Calculated properties

Q: What does DFT (r2SCAN) give for Co3 Si2 Ti2 (space group R3m)?
A: The elastic stiffness constant C11 is 340 GPa, the elastic stiffness constant C12 is 149 GPa, the elastic stiffness constant C13 is 118 GPa, the elastic stiffness constant C33 is 346 GPa, the elastic stiffness constant C44 is 100 GPa and the elastic stiffness constant C14 is -19.2 GPa.

Task: estimate the DFT (r2SCAN) result for Cu1 Sn3 Sr1 (space group I4mm).
Answer: density of states at the Fermi energy 0.26 per eV per atom